| Crystal | Theory | Hirshfeld partial charge on the W atom of the first product [e] | d(F–H) of the new bond in the second product [angstrom] | Mayer bond order of the new F-H bond in the second product | q_Hirshfeld(F) in product 2 [e] |
|---|---|---|---|---|---|
| gas-phase abstraction WH2Cp2 + F → WHCp2 + HF | ωB97X-D3(BJ) | 0.20 | 0.93 | 0.97 | -0.22 |